Simulation summary

When the ordered Sc$_{0.25}$Al$_{0.75}$N(010) surface [Cm] (terminated by ScAl$_{3}$N$_{4}$ over ScAl$_{3}$N$_{4}$, from the bulk band edges) is calculated with r²SCAN, the electron affinity χ is 1.05 eV.

We ran r²SCAN on the (102) surface plane of strontium metaborate (SrB$_{2}$O$_{4}$) [Pbcn] (terminated by half a layer of O over half a layer of B$_{2}$O$_{2}$, half a layer of SrO$_{2}$, half a layer of B$_{2}$O$_{2}$, half a layer of O and Sr, from the bulk band edges) and found that its electron affinity χ is 1.32 eV.